Computed values

Task: estimate the r²SCAN result for a Si dangling bond (backed by three Si, a centre of the Pb family) near the interface of SiO2 on Si(001) (model 4) (1.3 Å into the Si from interface 1, total charge 0, reaction: Si• + H2 → Si-H + H) (remark: one path at one site in one model; the released atom ends up bonded, not free; the same calculation in HSE06 missed its lab check).
Answer: Ea,fwd 0.53 eV, reverse activation energy 0.40 eV and energy change of the reaction (products minus reactants) 0.13 eV